- tetragonal FeRh<sub>4</sub>(101) surface (I4/mmm), film 7.9 angstroms in thickness: HSE (remark: not the ground state; doubtful: it includes the strain energy of another functional's geometry) γ<sub>surf</sub> 2.29 J/m^2